CHGNet 0.3.0 (machine-learned potential) gives MgV2O4 [I4_1/amd] (+1% biaxial strain in the (001) plane, other dimensions held) a strain energy of 1.736 meV per atom and a mean in-plane stress (negative in compression) of 2.069 GPa.

PET-OMAD-S (machine-learned potential) gives InGaS3 [R3c] (+1.6% biaxial strain in the (0001) plane) a strain energy of 5.257 meV per atom and a mean in-plane stress (negative in compression) of 2.588 GPa.

MACE-MPA-0 (machine-learned potential) predicts that LaYAl2O6 [R32] (-3% uniaxial strain along [0001]) has a strain energy of 10.78 meV per atom and a longitudinal stress in uniaxial tension (+) or compression (−) of -10.85 GPa.

MACE-MPA-0 (machine-learned potential) predicts that CoF3 [R-3c] (+3.6% shear strain between [11-20] and [0001]) has a strain energy of 2.370 meV per atom and a τ_shear of 1.556 GPa.

MACE-MPA-0 (machine-learned potential) predicts that Ba3IrMn2O9 [R3m] (-3% biaxial strain in the (0001) plane) has a strain energy of 15.38 meV per atom and a mean in-plane stress (negative in compression) of -6.119 GPa.

PET-OMAD-S+D3(BJ) (machine-learned potential) gives Sc2GaAlS6 [R3] (-2% uniaxial strain along [0001]) a strain energy of 1.791 meV per atom and a longitudinal stress in uniaxial tension (+) or compression (−) of -1.526 GPa.

SevenNet-l3i5+D3(BJ) (machine-learned potential) predicts that ordered Cd0.5Hg0.5Se [P-4m2] (+1% biaxial strain in the (001) plane) has a strain energy of 0.565 meV per atom and a mean in-plane stress (negative in compression) of 0.308 GPa.

r²SCAN gives K4ZnAsP [R3m] (+3% uniaxial strain along [11-20]) a strain energy of 2.537 meV per atom and a longitudinal stress in uniaxial tension (+) or compression (−) of 0.798 GPa.

LDA (VWN) predicts that YGaN2 [P3m1] (+1.2% biaxial strain in the (0001) plane) (remark: doubtful: it includes the strain energy of another functional's geometry) has a strain energy of 5.272 meV per atom.

PET-MAD-S 1.6 (machine-learned potential) gives YSc4GaN6 [Cmmm] (+1.6% biaxial strain in the (010) plane) a strain energy of 6.561 meV per atom and a mean in-plane stress (negative in compression) of 5.427 GPa.

PET-OMat-S (machine-learned potential) gives alpha-CsCl [Pm-3m] (+0.5% biaxial strain in the (001) plane) a strain energy of 0.210 meV per atom and a mean in-plane stress (negative in compression) of 0.178 GPa.

LDA predicts that beta-BiI (+2% uniaxial strain along [100]) has a strain energy of 0.699 meV per atom and a longitudinal stress in uniaxial tension (+) or compression (−) of 0.286 GPa.

PET-OMAD-S (machine-learned potential) gives ordered Sc0.8Al0.2N [R-3m] (+2.4% biaxial strain in the (0001) plane) a strain energy of 17.33 meV per atom and a mean in-plane stress (negative in compression) of 10.57 GPa.

non-SCC DFTB (tight binding) gives high quartz (SiO2) (+1.5% uniaxial strain along [1-100], other dimensions held) a strain energy of 1.896 meV per atom and a longitudinal stress in uniaxial tension (+) or compression (−) of 3.122 GPa.

MACE-MPA-0 (machine-learned potential) gives Mn2CuAl [Pmmm] (+2.25% shear strain between [010] and [100]) a strain energy of 2.375 meV per atom and a τ_shear of 2.594 GPa.

PBE+D3(BJ) gives ordered In0.25Ga0.75Se [P3m1] (+2.4% uniaxial strain along [11-20], other dimensions held) a strain energy of 3.647 meV per atom and a longitudinal stress in uniaxial tension (+) or compression (−) of 1.860 GPa.